- bixbyite In2O3, indium-site nickel (Ni_{In}), charge -1, spin 1, on the In site with 6 O at a mean 2.18 Å, about S6 symmetry, nucleus: In with 6 O at 2.15 to 2.23 Å, 3.3 Å from the atom with the most spin, mean of 6 alike: hybrid DFT (HSE06) NQCC of ¹¹⁵In -99.8 MHz, asymmetry of the EFG tensor 0.82, local spin population from Voronoi analysis 0.000 electrons, s-orbital spin population in the atom's PAW sphere -0.001 electrons